At the hybrid DFT (HSE06) level, the Si(Al)-Cl(O) associate in α-aluminum oxide in R3̄c (charge +1, spin 1/2, about C1 symmetry, nucleus: O with 3 Al at 1.81 to 1.92 Å, 2.46 Å from the atom with the most spin) (remark: this charge is never the stable one) shows an a_iso(¹⁷O) of -46.4 MHz, a ¹⁷O anisotropic hfi parameter (A∥ − a)/2 of -8.18 MHz, a ¹⁷O quadrupole coupling constant of 2.90 MHz, a η of 0.86, a local spin population from Voronoi analysis of 0.063 electrons and a PAW-sphere s spin population of the atom of 0.005 electrons.
According to PBEsol on HSE06 geometries, the Sr(Hf)-C(O) associate in m-hafnia (charge -1, spin 1/2, on the O site with 3 Hf at a mean 2.08 Å, about C1 symmetry, nucleus: O with 1 C at 1.47 Å and 3 Hf at 2.19 to 2.24 Å, 1.47 Å from the atom with the most spin) has an a_iso(¹⁷O) of -4.62 MHz, a ¹⁷O anisotropic hfi parameter (A∥ − a)/2 of -11.5 MHz, a ¹⁷O quadrupole coupling constant of -6.65 MHz and a local spin population from Voronoi analysis of 0.072 electrons.